GaB3N2As2 in P3m1; PET-OMAD-S (machine-learned potential); shear modulus (Hill average) 66.08 GPa; Young's modulus (Hill average) 175.4 GPa; elastic constant C11 236.1 GPa; elastic constant C12 177.4 GPa; elastic constant C13 62.95 GPa; elastic constant C33 453.4 GPa
HfSe2 in P-3m1, lattice parameters set to HfS2 values; LDA; density of states within about 0.2 eV of the Fermi level 0.135 states/eV per atom
Sc3AlN4 in C2/m, biaxial ε_∥ = -0.8%, (001) plane; PET-OMat-S (machine-learned potential) (remark: without LO-TO splitting); highest zone-center phonon frequency 665 cm-1
Ge2As2Te5 in P-3m1, biaxial ε_∥ = -1%, (0001) plane; LDA; energy relative to the unstrained cell 1.666 meV/atom; mean in-plane stress, positive in tension -1.019 GPa
CsRbSr2Cl6 in Amm2; PBE; volume 34 Å³/atom
HfZrS4 in C2/m; rev-vdW-DF2; volume 22 Å³/atom
TiGeO4 in Cmmm, biaxial ε_∥ = -2%, (100) plane; PBE (remark: without LO-TO splitting); highest zone-center phonon frequency 819 cm-1
Nb3W2Mo in P3m1; WC; density of states within about 0.2 eV of the Fermi level 0.641 states/eV per atom
BaAg2O2 in P-3m1; PBE; lattice constant a 4.000 Å; lattice constant c 6.521 Å; density 7.077 g/cm³; mean distance to the nearest neighbour 2.562 Å
Sn2Ge3SiN8 in Cm; PW91; mean electron effective mass 0.17 m_e
AuH in P6_3mc; PBEsol; density 14.23 g/cm³; lattice constant a 2.975 Å; lattice constant c 6.028 Å; mean distance from the Au site to its 4 nearest neighbours 1.970 Å
Li2AuCl3 in P-3m1; PBEsol (remark: without LO-TO splitting); highest zone-center phonon frequency 374 cm-1
BaCaNb2O6 in P4/mmm, lattice parameters set to SrCaNb2O6 values; PBEsol; density of states within about 0.2 eV of the Fermi level 0.230 states/eV per atom
MoFeP2 in P-3m1; SCAN; formation energy -0.4 eV/atom
SnO, freestanding sheet, in-plane ε_xx = ε_yy = +4%; LDA (remark: without LO-TO splitting); highest zone-center phonon frequency 499 cm-1
AlNbC2 in P-6m2; rSCAN; density of states within about 0.2 eV of the Fermi level 0.246 states/eV per atom; mean Fermi velocity 4.470 10⁵ m/s